According to DFT (LDA), Al-doped rutile TiO2 with 2 Al replacing Ti and 1 O vacancy per 16 formula units (one quasi-random cell, stress-free, space group Cm, the ideal rutile cell's axes a ≤ b) (remark: not checked against measurements; undoped rutile TiO2 comes out much too soft; includes local shifts around the defects) has a polar displacement parallel to a averaged over titanium sites of 0.003 Å, a mean Ti polar displacement ⟨u_b⟩ of 0.003 Å and an average polar displacement of Ti along c of 0.013 Å. According to r2SCAN ΔSCF, a B dopant on a Hf site (B_Hf) in monoclinic hafnia (charge -1, atom: O with 1 B at 1.36 Å and 2 Hf at 2.15 to 2.23 Å, 1.4 Å from the defect) (remark: such values missed their lab check) has an O 1s XPS chemical shift vs. the equivalent site in the defect-free crystal of 1.15 eV, an O 1s core-level shift with respect to the site-averaged pristine bulk value of 0.91 eV, an initial-state contribution to the O 1s core-level shift relative to the same site in the perfect crystal of 0.53 eV and a screening contribution to the O 1s binding-energy shift with respect to the corresponding site in the pristine crystal of 0.62 eV. According to DFT-r2SCAN, interstitial Li at the prismatic stacking fault on (11-20) in AlN (space group P63mc) (with a shift of 1/2[1-101], charge +1) (remark: not checked against measurements) has a segregation energy at the lowest-energy site in the fault (negative = bound) of -1.143 eV. According to RPBE//r2SCAN+rVV10, the removal of one surface atom as Pt(g) on initially bare Pt(111), after adsorbing 5.0 O per nm² (0.80 nm² cell) (remark: not checked against measurements; an upper bound) has an E_removal (easiest site found, any ligands from the surface) of 4.92 eV. At the DFT-r2SCAN level, a Zn atom (neighbours O at 1.96, 1.99, 1.99 and 2.06 Å; nearest metal Ga at 2.82 Å; 4.5 Å from the defect) at an O vacancy (charge +1; the missing O was bonded to 1 Ga and 2 Zn; nearest metals Zn at 1.5 Å, Ga at 2.0 Å, Zn at 2.8 Å, Ga at 3.0 Å and Zn at 3.1 Å) in amorphous gallium zinc oxide with an atomic Ga:Zn ratio of 2:1 (remark: not checked against measurements; a learned potential made the glass; the isotropic part lacks core polarization; this form is never the stable one in HSE06) shows a ⁶⁷Zn Fermi contact coupling constant of 12.7 MHz, a smallest-magnitude principal component of the zinc-67 hyperfine interaction of 12.0 MHz, an intermediate-magnitude ⁶⁷Zn A-tensor principal component of 12.2 MHz and a ⁶⁷Zn hyperfine tensor eigenvalue of greatest magnitude of 13.8 MHz. According to r2SCAN + Boltzmann transport with a constant relaxation time, hexagonal Hf5Ge3 (space group #193) (r2SCAN structure) (remark: this method missed its lab check on Hall coefficients for a constant mean free path) has an ordinary R_H at 295 K (H ∥ a, low-field limit, negative if electron-like) of -2.04 ×10⁻¹⁰ m³/C, a R_H (ordinary, B → 0, B ∥ c, T = 295 K, negative if electron-like) of 9.42 ×10⁻¹⁰ m³/C and a direction-averaged ordinary low-field Hall coefficient R_H at 295 K (negative for electrons) of 1.78 ×10⁻¹⁰ m³/C. At the transition-state theory on r2SCAN+rVV10 level, the reaction O-SiH3* + NH2 → O-SiH2* + NH3 (hydrogen abstraction by a radical; following O-H* + SiH3(NiPr2) → O-SiH3* + HNiPr2; the grafted Si is bonded to one O of the surface) on OH-terminated α-cristobalite SiO2(101) with 4.9 OH nm⁻² as single silanols (1.63 nm² cell) (remark: not checked against measurements; depends by tenths of an eV on whether the radical is hydrogen-bonded; depends on whether the radical takes a hydrogen bond) shows a decadic logarithm of the unimolecular rate constant (s⁻¹) for reaction of the adsorbed complex at 300 °C of 9.5 and a decadic logarithm of the unimolecular rate constant (s⁻¹) for reaction of the adsorbed complex at 400 °C of 9.7. At the detailed balance with unit sticking on rev-vdW-DF2 level, Cu(111) with adsorbed NCCHO (remark: this method missed its lab check on binding energies) shows a log10 of the rate constant for desorption in s⁻¹ at 200 °C of 9.8, a log10 of the rate constant for desorption in s⁻¹ at 300 °C of 11.0 and a log10 of the rate constant for desorption in s⁻¹ at 400 °C of 11.8.